Calculated properties

Within one-shot HSE06 on r2SCAN+rVV10 orbitals and geometries, a freestanding HfO₂ membrane with (111) faces and 5 cation layers, derived from the polar oIII polymorph (Pca2_1) (polar axis along c, 2 H₂O adsorbed on each surface per 45 Å² cell) (remark: not checked against measurements; sensitive to the arrangement of H; the k-mesh can miss a band edge) is found to have an ionisation energy EI on the P+ side of 6.32 eV, an ionization potential (IP) of the negative polar face of 7.96 eV, an electron affinity χ of the positively poled surface of 1.43 eV, an electron affinity of the negative polar surface of 3.07 eV and a computed bandgap (counting any surface states) of 4.9 eV.